Computed values

[PW6B95-D3(BJ)//ωB97X-D3(BJ)] gas-phase reaction Hf(CH3O)3Cp + cyclo[OSiH2OSiH2OSiH2] → Hf(OSiH2OSiH2OSiH2OCH3)(CH3O)2Cp, second reactant: a molecular model of a siloxane ring of three Si; surface modeled: silica (remark: not checked against measurements): enthalpy barrier at 298 K with respect to the free reactants on the singlet potential energy surface = -41.5 kJ mol⁻¹
[r2SCAN-D4//PBE0-D3(BJ)] the gas-phase reaction Al(CH2CHCH2)I2 → Al(CH2CHCH)I + HI (remark: the same calculation in ωB97M-V missed its lab check on main-group barriers; the saddle lies below the separated products): activation enthalpy at 298 K (one step) = 213.6 kJ mol⁻¹
[PBE0-D3(BJ)] gas-phase reaction Zr(vinyl)(OMe)3 → ZrH(OMe)3 + C2H2 (remark: not checked against measurements): enthalpy of activation at 298 K (one step) = 198.6 kJ mol⁻¹, Δ‡S (one step, 298 K, 1 bar) = -4 J/(mol K)
[ωB97M-V//ωB97X-D3(BJ)] gas-phase oxygen transfer Ir(acac)(CO) + N2O → IrO(acac)(CO) + N2, acac: acetylacetonate (remark: this method missed its lab check on activation energies; strong spin-orbit coupling is left out): TS enthalpy relative to isolated reactants (triplet surface, T = 298 K) = 61.5 kJ mol⁻¹
[PBE0-D3(BJ)] the gas-phase reaction Si(tBu)4 → SiH(tBu)3 + Me2C=CH2 (remark: not checked against measurements): enthalpy of activation at 298 K (one step) = 367.3 kJ mol⁻¹, Δ‡S (one step, 298 K, 1 bar) = 38 J/(mol K)
[PW6B95-D3(BJ)//ωB97X-D3(BJ)] reaction CrO2Cl2(g) + Si2H6(g) → CrO2(SiH3)Cl(g) + SiH3Cl(g) (remark: not checked against measurements): enthalpy barrier at 298 K with respect to the free reactants on the singlet potential energy surface = 126.3 kJ mol⁻¹
[ωB97M-V//ωB97X-D3(BJ)] the gas-phase addition MoO2F2 + HCl → MoO(OH)ClF2 (remark: not checked against measurements; part of the path wasn't followed, so the barrier may be higher): enthalpy barrier at 298 K with respect to the free reactants on the singlet potential energy surface = 53.3 kJ mol⁻¹
[PBE0-D3(BJ)] gas-phase reaction Ru(hfac)3 + H2O → Ru(OH)(hfac)2 + Hhfac, hfac: hexafluoroacetylacetonato (remark: not checked against measurements; the saddle lies below the separated products; a lower saddle may have been missed; the barrier from the reactants' complex may be much higher): H_TS − ΣH(separated reactants) at 298 K, one step = 108.1 kJ mol⁻¹, entropy change from separated reactants to the transition state of one step (298 K, 1 bar) = -139 J/(mol K)